Compound & Case & Theory & Remark & Barrier to hop into a neighbouring Ni vacancy [eV] \\
\hline
B on Ni's site in amorphous Ni55W45 & mean over sites & r²SCAN & not checked against measurements; a learned potential made the glass; only 2 sites gave a value; sites were chosen for an easy hop of the host's atom & 0.70 \\